- ordered In0.6Ga0.2Al0.2P [Cm], external pressure of 6 GPa: r²SCAN lattice constant a 13.14 angstrom, unit-cell parameter b 3.948 angstrom, c 9.703 angstrom, ρ_calc 4.518 g/cm3, average distance from each atom to its closest neighbor 2.368 angstrom, shortest P–X distance (X in the first shell) 2.310 angstrom
- KLaTi2O6 [C2/m]: mBEEF (remark: doubtful) conduction-band effective mass 1.93 mₑ
- Ba2GeSe4 [P21/m]: HSE06 lowest Γ-point phonon frequency excluding acoustic modes (imaginary reported as negative) 16.28 cm-1
- LaInF6 [Fm-3m], +2% equibiaxial strain in (001): PBEsol (remark: without LO-TO splitting) maximum zone-center phonon frequency (no LO-TO splitting) 550 cm-1